{"compound": "NbVW14", "space_group": "Cmmm", "method": "r2SCAN", "niobium 4d density of states at the Fermi energy per eV per niobium atom": 0.26, "vanadium 3d density of states at the Fermi energy per eV per vanadium atom": 0.50, "tungsten 5d density of states at the Fermi energy per eV per tungsten atom": 0.29}